DFT results

AlN in the zinc blende structure with beryllium occupying 12.5% of the cation sites and compensating vacancies at 4.17% of the nitrogen sites, zero stress, one Al42Be6N46 special quasirandom structure (SQS) | LDA (remark: the same calculation in HSE06 missed its lab check) | calculated band gap (counting any defect levels) 1.81 eV
a-InGaZnO4 at a low density of 5.53 g/cm³, O atom (neighbours Ga at 1.83 Å (which has 4 O), Ga at 1.88 Å (4 O), Zn at 2.07 Å (5 O); 3.77 Å from the defect) at an O vacancy (charge 0; the missing O was bonded to 1 In, 2 Ga and 1 Zn; nearest metals Zn at 1.5 Å, Ga at 1.7 Å, Ga at 2.3 Å, In at 2.4 Å and Ga at 3.7 Å), 1 eV broadening applied, energy calibrant: measured ZnO peak | r²SCAN with a full core hole (remark: not checked against measurements; a learned potential made the glass) | peak cross-section of the O K-edge absorption (1st of 2 peaks) 1.34 Mb | peak cross-section of the O K-edge absorption (2nd of 2 peaks) 0.77 Mb
homogeneous gas-phase silylation step Zn(C2H5)2 + SiH2Cl2 → Zn(SiHCl2)(C2H5) + C2H6 | PBE0-D3(BJ)//ωB97X-D3(BJ) (remark: not checked against measurements) | reaction enthalpy at 298 K -57.3 kJ/mol
coincidence interface of Al-terminated θ-CuAl2(001) with Ti(0001), heterointerface cell of 3:15 surface cells at 15°, Ti lattice strained to fit by 0.1% and -3.6% | PBEsol (remark: the same calculation in r2SCAN missed its lab check; an idealized interface; the partner is strained, as a thick film wouldn't be; the partner has distorted; the interface was relaxed in a higher electronic state; its electronic or magnetic state is unsure) | work of adhesion 3.40 J/m² | work of separation (each face keeping its interfacial atoms) 3.40 J/m²
amorphous In-Ga-Zn oxide (In:Ga:Zn = 2:1:2), O atom (of a hydroxyl; neighbours In at 2.08 Å (which has 4 O), In at 2.15 Å (6 O); H at 0.985 Å; 0.98 Å from the defect) at interstitial H (charge +1; as a hydroxyl; nearest metals Ga at 2.4 Å, In at 2.4 Å, In at 2.7 Å, Zn at 2.8 Å and Zn at 3.0 Å), 1 eV broadening, energy scale calibrated to ZnO's measured peak | r²SCAN with half a core hole (remark: such values missed their lab check; a learned potential made the glass) | onset of the O K-edge absorption (where the cross-section reaches 0.25 Mb) 532.72 eV | centroid of the O K-edge absorption (over 528 to 548 eV) 539.85 eV | peak energy of the O K-edge absorption (1st of 3 peaks) 535.0 eV | peak energy of the O K-edge absorption (2nd of 3 peaks) 540.7 eV | peak energy of the O K-edge absorption (3rd of 3 peaks) 545.8 eV
Os in #194, substitutional Ga solute on the Os site at the (0001) deformation fault (I2) | r2SCAN (remark: not checked against measurements; the reference site may not be converged) | segregation energy (on the site nearest the fault plane, negative if bound) -0.621 eV
clean (100)-oriented TiN surface, inhibitor layer of butylphosphonic acid (bound by BuPO3H2 → PC4H10O3* + ½ H2), 1.78 nm² supercell | rev-vdW-DF2//r²SCAN+rVV10 (remark: r2SCAN+rVV10 missed its lab check on layers' densities and losses; its electronic state is in doubt) | reaction energy per added molecule (from 3.9 to 4.5 per nm²) -3.22 eV | reaction energy per added molecule (from 4.5 to 5 per nm²) -2.96 eV | reaction energy per added molecule (from 5 to 5.6 per nm²) -3.01 eV | reaction energy per added molecule (from 5.6 to 6.2 per nm²) 7.27 eV
gas-phase dissociative electron attachment e⁻ + SnCl3(NHtBu) → SnCl2(NHtBu) + Cl⁻ | PBE0-D3(BJ)//ωB97X-D3(BJ) (remark: not checked against measurements) | thermochemical threshold energy at 0 K -0.04 eV
H-terminated Si(111) (one H per surface Si atom), reaction Si-H* + AlCl3 → Si-AlCl2* + HCl (ligand exchange on a hydrogen-ended surface), 1.15 nm² supercell | transition-state theory on HSE06-D3(BJ)//r²SCAN+rVV10 with a ωB97M-V cluster correction (remark: not checked against measurements) | log10 of the rate constant of crossing the barrier in s⁻¹ (from the adsorbed state, 300 °C) -2.5 | log10 of the rate constant of crossing the barrier in s⁻¹ (from the adsorbed state, 400 °C) -0.2
gaseous AlHEt, name: ethylhydridoaluminium | CCSD(T)//ωB97X-D3(BJ) (remark: not checked against measurements) | vertical ionization energy 7.28 eV | vertical electron affinity 0.74 eV | adiabatic electron affinity 1.06 eV | anion vertical detachment energy 1.30 eV
[SbCl2(OH)(H2O)] = [SbCl2(OH)2]⁻ + H⁺ in aqueous solution | ωB97M-V/SMD//B3LYP-D4 with 12 explicit outer waters (remark: this method missed its lab check; the method's mean absolute error on like measurements is 1.6 log units) | pKa at 25 °C 1.0 | standard Gibbs energy of reaction at 25 °C 5.8 kJ/mol
clean Ru(0001) surface, O atom (bonded to H and C) of intact adsorbed tBuCOOH, adsorbate coverage of 0.99 per nm² | RPBE ΔSCF on r²SCAN+rVV10 geometries (remark: not checked against measurements) | core-level O 1s binding-energy shift (relative to O bonded to H and C in gaseous tBuCOOH, after adding the adsorbate-free surface's work function) -1.74 eV
amorphous Ga-Zn oxide (Ga:Zn = 1:1), Zn atom (neighbours O at 1.96, 1.97, 1.98 and 2.01 Å; nearest metal Zn at 2.75 Å; 4.77 Å from the defect) at an O vacancy (charge +1; the missing O was bonded to 2 Ga and 2 Zn; nearest metals Ga at 1.8 Å, Ga at 1.8 Å, Zn at 2.3 Å, Zn at 2.4 Å and Zn at 3.5 Å) | LAK on r²SCAN geometries (remark: not checked against measurements; a learned potential made the glass; the isotropic part lacks core polarization; this form is never the stable one in HSE06) | isotropic ⁶⁷Zn hyperfine coupling 11.0 MHz | principal ⁶⁷Zn hyperfine value (smallest in size) 10.3 MHz | principal ⁶⁷Zn hyperfine value (middle in size) 10.5 MHz | principal ⁶⁷Zn hyperfine value (largest in size) 12.2 MHz
RhI3 adsorbed on Rh(111) | detailed balance with unit sticking on r²SCAN+rVV10//rev-vdW-DF2 (remark: the same calculation in rev-vdW-DF2 missed its lab check on binding energies; the slab's lower magnetic state isn't used) | log10 of the desorption rate constant in s⁻¹ (200 °C) -59.2 | log10 of the desorption rate constant in s⁻¹ (300 °C) -45.8 | log10 of the desorption rate constant in s⁻¹ (400 °C) -36.3
Ga2O3 in #12, β-gallia structure, lattice parameters b < c < a, monoclinic angle 104°, uniaxially strained normal to the (001) plane, laterally clamped | r2SCAN | true tensile stress (at 1.2% tensile strain) 4.21 GPa | true tensile stress (at 3% tensile strain) 9.99 GPa | true tensile stress (at 6% tensile strain) 18.9 GPa | true tensile stress (at 7.5% tensile strain) 22.8 GPa | true tensile stress (at 9% tensile strain) 26.4 GPa
parallel bilayer of MoSi2N4 midway between AbBcBbA BcCaCcB and AbBcBbA CaAbAaC stacking, notation starts at the bottom, capitals mark anions, subject to a perpendicular field D/ε0, positive when directed upward, structure kept fixed | rev-vdW-DF2 (remark: not checked against measurements) | energy relative to AbBcBbA BcCaCcB stacking at -2 V/nm 10.27 meV per unit cell | energy relative to AbBcBbA BcCaCcB stacking at -1 V/nm 10.82 meV per unit cell | energy relative to AbBcBbA BcCaCcB stacking at -0.4 V/nm 11.15 meV per unit cell | energy relative to AbBcBbA BcCaCcB stacking at 0 V/nm 11.37 meV per unit cell | energy relative to AbBcBbA BcCaCcB stacking at 0.4 V/nm 11.59 meV per unit cell | energy relative to AbBcBbA BcCaCcB stacking at 1 V/nm 11.92 meV per unit cell
gaseous InMeF(dmp), name: (3-dimethylaminopropyl)fluoro(methyl)indium | ωB97X-D3(BJ) | zero-point energy 5.635 eV
*AlH3Cl → *AlH3 + *Cl on the Al/Ir-terminated IrAl(110) facet | harmonic transition-state theory on optB88-vdW//rev-vdW-DF2 (remark: the same calculation in rev-vdW-DF2 missed its lab check on barriers; a bond is so stretched that an adsorbate may be little more than its pieces) | log10 of the forward rate constant in s⁻¹ (200 °C) 4.8 | log10 of the forward rate constant in s⁻¹ (300 °C) 6.2 | log10 of the forward rate constant in s⁻¹ (400 °C) 7.2 | log10 of the backward rate constant in s⁻¹ (300 °C, per site at unit coverages) 10.0
gaseous Rh(O2CH)2⁻, singlet, anion of: bis(formato)rhodium | PBE0-D3(BJ)//ωB97X-D3(BJ) | electronic energy of the triplet relative to the singlet 0.10 eV
gaseous BeH2 | PBE0-D3(BJ) | dipole moment 0.00 D | HOMO energy -8.81 eV | calculated HOMO-LUMO gap 7.95 eV | zero-point energy 33.9 kJ/mol | standard entropy at 298 K 175 J/(mol K) | harmonic wavenumber of the strongest infrared band 711 cm-1
SiH2SiH2 adsorbed on Si-terminated TiSi(210) (axes b < c < a) | r²SCAN+rVV10//rev-vdW-DF2 (remark: the same calculation in rev-vdW-DF2 missed its lab check) | formation energy (against SiH4(g) and H2(g)) -1.70 eV
alpha-quartz SiO2 in #154, Ga–H defect pair (Ga_Si–H_i), charge -1, spin 1/2, about C1 symmetry, nucleus: H with 1 O at 0.98 Å, part of the defect, 2.51 Å from the atom with the most spin | DD-PBE0 on HSE06 geometries (remark: this charge is never the stable one) | isotropic ¹H hyperfine coupling a -0.06 MHz | axial ¹H hyperfine coupling b (A∥ = a + 2b) 1.84 MHz | net spin on the atom (in its Voronoi cell) 0.002 electrons
metathesis reaction AlF3 + Al(CH3)3 → Al(CH3)F2 + Al(CH3)2F in the gas phase | CCSD(T)//ωB97X-D3(BJ) (remark: not checked against measurements) | reaction enthalpy at 298 K -34.2 kJ/mol
amorphous multicomponent oxide with In, Ga and Zn cations in a mole ratio of 1:1:2, O atom (bonded to 1 In, 1 Ga and 2 Zn; 3.96 Å from the defect) at interstitial H (charge +1; as a hydroxyl; nearest metals In at 2.5 Å, In at 2.6 Å, Zn at 2.7 Å, In at 2.8 Å and Zn at 2.8 Å) | r2SCAN (remark: not checked against measurements; a learned potential made the glass; without the cell's charged background, about 0.2 eV higher per unit of positive charge; with the core hole its sign may differ) | initial-state O 1s binding-energy shift (relative to its element's mean in the defect-free film) -0.55 eV | initial-state O 1s binding-energy shift (relative to the same atom without the defect) -0.03 eV